DFT results

Formula	Space group	Theory	Result
Al₄Au₃Sr₂Ge	P4̄m2, tetragonal	r²SCAN	distance between the nearest gold and aluminum atoms 2.55 Å; distance between the nearest aluminum and germanium atoms 2.64 Å; distance between the nearest strontium and aluminum atoms 3.39 Å
MgCo4Sn6	I-42m	r²SCAN	distance between the nearest cobalt and tin atoms 2.49 Å; distance between the nearest magnesium and cobalt atoms 3.10 Å
GaCuMgY	F4̄3m, cubic	r²SCAN	distance between the nearest magnesium and copper atoms 2.91 Å; distance between the nearest yttrium and copper atoms 2.91 Å; distance between the nearest yttrium and gallium atoms 2.91 Å
Ga₂NiTa₆	P6̄2m, hexagonal	r²SCAN	distance between the nearest tantalum and nickel atoms 2.47 Å; distance between the nearest tantalum and gallium atoms 2.69 Å
LiInGeO4	Pnma	r²SCAN	distance between the nearest germanium and oxygen atoms 1.73 Å; distance between the nearest indium and oxygen atoms 2.12 Å; distance between the nearest lithium and oxygen atoms 2.12 Å
Y₂TlNa₃O₆	C2/m, monoclinic	r²SCAN	distance between the nearest yttrium and oxygen atoms 2.28 Å; distance between the nearest thallium and oxygen atoms 2.33 Å; distance between the nearest sodium and oxygen atoms 2.46 Å
La2PtO2	I4/mmm	r²SCAN	distance between the nearest lanthanum and oxygen atoms 2.35 Å; distance between the nearest lanthanum and platinum atoms 3.40 Å
MoAlIn₂O₆	R3, rhombohedral	r²SCAN+U	distance between the nearest aluminum and oxygen atoms 1.91 Å; distance between the nearest indium and oxygen atoms 2.10 Å; distance between the nearest molybdenum and oxygen atoms 2.11 Å
Ag₂Y	Imma, orthorhombic	r²SCAN	dNN(Ag–Ag) 2.71 Å; distance between the nearest yttrium and silver atoms 3.10 Å
Pd₈Fe₂Cr	C2/m, monoclinic	r²SCAN	distance between the nearest iron and palladium atoms 2.60 Å; distance between the nearest chromium and palladium atoms 2.67 Å
Mg2Ga3CrS8	R-3m	r²SCAN	distance between the nearest magnesium and sulfur atoms 2.42 Å; distance between the nearest chromium and sulfur atoms 2.43 Å; distance between the nearest gallium and sulfur atoms 2.46 Å
In₃MnNa₃Cl₈	R3̄m, rhombohedral	r²SCAN+U+rVV10	distance between the nearest manganese and chlorine atoms 2.57 Å; distance between the nearest sodium and chlorine atoms 2.76 Å; distance between the nearest indium and chlorine atoms 3.15 Å
CdNi4O8	R-3m	r²SCAN+U	distance between the nearest nickel and oxygen atoms 1.87 Å; distance between the nearest cadmium and oxygen atoms 2.31 Å
C₃H₆CdO₆	C2/c, monoclinic	r²SCAN+rVV10	distance between the nearest hydrogen and oxygen atoms 0.97 Å; distance between the nearest hydrogen and carbon atoms 1.09 Å; distance between the nearest carbon and oxygen atoms 1.26 Å; distance between the nearest cadmium and oxygen atoms 2.24 Å
NiAg₆F₈	R3̄, rhombohedral	r²SCAN+U	distance between the nearest nickel and fluorine atoms 2.00 Å; distance between the nearest silver and fluorine atoms 2.37 Å
NaLi3GeO4	I41/a	r²SCAN	distance between the nearest germanium and oxygen atoms 1.75 Å; distance between the nearest lithium and oxygen atoms 1.85 Å; distance between the nearest sodium and oxygen atoms 2.43 Å
Rb2OsBr2Cl4	Fmmm	r²SCAN+rVV10	distance between the nearest osmium and chlorine atoms 2.31 Å; distance between the nearest osmium and bromine atoms 2.50 Å; distance between the nearest rubidium and chlorine atoms 3.51 Å
Tl3LaSb2Se6	C2/m	r²SCAN+rVV10	distance between the nearest antimony and selenium atoms 2.87 Å; distance between the nearest lanthanum and selenium atoms 2.99 Å; distance between the nearest thallium and selenium atoms 3.22 Å
Zr5Te	C2/m	r²SCAN	dNN(Zr–Zr) 3.05 Å; distance between the nearest zirconium and tellurium atoms 3.10 Å
C₁₈H₂₈FeN₁₄O₂Se₂	P1̄, triclinic	r²SCAN+rVV10	distance between the nearest oxygen and hydrogen atoms 0.97 Å; distance between the nearest carbon and hydrogen atoms 1.08 Å; distance between the nearest carbon and nitrogen atoms 1.17 Å; distance between the nearest carbon and selenium atoms 1.78 Å; distance between the nearest iron and nitrogen atoms 1.89 Å
VAgSrTe₃	P2₁/m, monoclinic	r²SCAN+rVV10	distance between the nearest silver and tellurium atoms 2.74 Å; distance between the nearest vanadium and tellurium atoms 2.81 Å; distance between the nearest strontium and tellurium atoms 3.29 Å
La4Ni2Ga5	P2/m	r²SCAN	dNN(Ni–Ni) 2.30 Å; distance between the nearest nickel and gallium atoms 2.37 Å; dNN(Ga–Ga) 2.56 Å; distance between the nearest lanthanum and nickel atoms 2.89 Å; distance between the nearest lanthanum and gallium atoms 3.16 Å
Mo₂LiNa₃O₆	P1̄, triclinic	r²SCAN+U	distance between the nearest molybdenum and oxygen atoms 1.99 Å; distance between the nearest lithium and oxygen atoms 2.18 Å; distance between the nearest sodium and oxygen atoms 2.28 Å
AcLiSbH	P3m1, trigonal	r²SCAN	distance between the nearest lithium and hydrogen atoms 1.99 Å; distance between the nearest actinium and hydrogen atoms 2.66 Å; distance between the nearest lithium and antimony atoms 2.66 Å
TbSm₂Cs₃Se₆	C2/m, monoclinic	r²SCAN+rVV10	distance between the nearest terbium and selenium atoms 2.90 Å; distance between the nearest samarium and selenium atoms 2.94 Å; distance between the nearest cesium and selenium atoms 3.56 Å
FeMg₂I₆	C2/m, monoclinic	r²SCAN+U+rVV10	distance between the nearest iron and iodine atoms 2.86 Å; distance between the nearest magnesium and iodine atoms 2.91 Å
Zn₃LaGe₂	C2/m, monoclinic	r²SCAN	distance between the nearest zinc and germanium atoms 2.54 Å; distance between the nearest lanthanum and germanium atoms 3.12 Å
GaNi₄Ca₄	C2/m, monoclinic	r²SCAN	dNN(Ni–Ni) 2.30 Å; distance between the nearest nickel and gallium atoms 2.43 Å; distance between the nearest calcium and nickel atoms 2.84 Å
Sn₂Au₅Sb₂	C2/m, monoclinic	r²SCAN+rVV10	distance between the nearest gold and tin atoms 2.76 Å; distance between the nearest gold and antimony atoms 2.77 Å; dNN(Au–Au) 2.86 Å
Ta4Nb3W2	C2/m	r²SCAN	distance between the nearest niobium and tungsten atoms 2.77 Å; distance between the nearest tantalum and tungsten atoms 2.79 Å; distance between the nearest tantalum and niobium atoms 2.84 Å
Er2CrS4	Pca21	r²SCAN	distance between the nearest chromium and sulfur atoms 2.43 Å; distance between the nearest erbium and sulfur atoms 2.64 Å
TmRu2Si2	I4/mmm	r²SCAN	distance between the nearest ruthenium and silicon atoms 2.36 Å; distance between the nearest thulium and ruthenium atoms 3.14 Å